First-principles data

Formula & Symmetry & Case & Functional & Remark & Result \\
\hline
Ca1 F6 Sn1 & R-3 & - & r2SCAN+rVV10, averaged at 300 K & - & average hole effective mass 18.84 m_e \\
Ba35GdGe16O4 & Pm & - & r2SCAN meta-GGA & - & total magnetic moment per atom 0.00 μB per atom \\
N5 Ti2 W3 & Cm & (20-1) slab & r2SCAN meta-GGA & - & surface energy γ 2.66 J/m^2 \\
O6 Sn2 Sr1 Zn1 & P42/nmc & - & r2SCAN+rVV10 & - & V/N 12.0 Å³ per atom \\
Mg1 N2 Ta1 & I41/amd & - & r2SCAN meta-GGA & - & heat of formation -1.29 eV/atom \\
Ag2 Cu1 Ti1 & Pmmn & (010) slab & r2SCAN meta-GGA & - & surface energy γ 1.40 J/m^2 \\
C2 Cl2 Zr3 & R-3m & (0001) slab & r2SCAN meta-GGA & - & surface energy γ 0.02 J/m^2 \\
As1 Pt1 Sb1 & Pnma & (112) slab & r2SCAN meta-GGA & - & surface energy γ 0.82 J/m^2 \\
Hf2 N1 Pb2 & P-3m1 & - & r2SCAN meta-GGA & - & G-modulus 28 GPa; Young's modulus 72 GPa \\
Ag8 Cd3 Mn1 S3 Se1 Sn4 Te12 & Pm & - & r2SCAN+rVV10 & - & G-modulus 13 GPa; Young's modulus 35 GPa \\
As3 B14 P11 & P3m1 & - & HSE06 with spin-orbit coupling & - & E_g,dir − E_g (HSE06+SOC) 1.70 eV; spin–orbit lowering of the HSE06 gap E_g 0.07 eV \\
Pt18 Sc5 Ti4 & F-43m & - & r2SCAN meta-GGA & the magnetic order is undecided & largest atomic magnetic moment 0.10 μ_B; μ_0M_s 0.01 T; magnitude of the spin polarization at the Fermi level 2 % \\
CsAlO2 (caesium aluminate) & Fd-3m & - & HSE06 hybrid DFT & - & theoretical smallest direct gap 6.23 eV \\
Sr2GeO4 (strontium orthogermanate) & I4/mmm & - & r2SCAN meta-GGA & - & total magnetic moment per atom 0.00 μB per atom \\
Zr2SiTeSe & P4/nmm & - & r2SCAN meta-GGA & - & V/N 21.5 Å³ per atom \\
C1 Li1 N2 Na1 & P4/nmm & - & r2SCAN+rVV10 & - & total magnetic moment per atom 0.00 μB per atom \\
Ba8 Hf3 O24 Sc1 Ta4 & P4/mmm & - & r2SCAN meta-GGA & - & heat of formation -3.41 eV/atom \\
Br3 Cd2 Cl7 Tl6 & Cm & (021) slab & r2SCAN+rVV10 & - & surface energy γ 0.29 J/m^2 \\
Y2UZrN5H & P1 & - & r2SCAN meta-GGA & - & bulk modulus B_0 128 GPa \\
C2 Hf1 Ta2 & P-3m1 & - & r2SCAN meta-GGA & - & total magnetic moment per atom 0.00 μB per atom \\
Cs1 Sc12 Si2 Te12 & P2/m & - & r2SCAN+rVV10 & - & specific surface energy of the easiest face in its most favourable termination 0.37 J/m^2 \\
Nb3 O10 Ru2 & Pna21 & (010) slab & r2SCAN meta-GGA & - & workfunction 4.12 eV \\
Al2HfO5 & Pbam & - & HSE06 hybrid DFT & - & theoretical energy gap 5.19 eV \\
CsKNa2Li12Si4O16 & I4/m & - & r2SCAN meta-GGA & - & heat of formation -2.51 eV/atom \\